Simulation summary

At the r2SCAN+rVV10 level, ThTiF8 in P4/nbm shows a rigidity modulus of 39 GPa and a modulus of elasticity in tension of 96 GPa.
At the r2SCAN level, Gd3CoRh2Sn3 in P-62m shows a rigidity modulus of 42 GPa and a modulus of elasticity in tension of 111 GPa.
At the r2SCAN level, HgAu2Ti4N3 in R-3m shows a rigidity modulus of 54.1 GPa and a modulus of elasticity in tension of 146 GPa.
According to r2SCAN+rVV10, HgTlAs in Pnma has a rigidity modulus of 15 GPa and a modulus of elasticity in tension of 42 GPa.
According to r2SCAN, TaFe3B2 in P6/mmm has a rigidity modulus of 114 GPa and a modulus of elasticity in tension of 294 GPa.
At the r2SCAN level, NaLu2OF5 in P1 shows a rigidity modulus of 59.9 GPa and a modulus of elasticity in tension of 153 GPa.
At the r2SCAN level, Os2TaIn in Fm-3m shows a rigidity modulus of 136 GPa and a modulus of elasticity in tension of 349 GPa.
At the r2SCAN level, Li2EuYbH6 in P4/mmm shows a rigidity modulus of 55.7 GPa and a modulus of elasticity in tension of 123 GPa.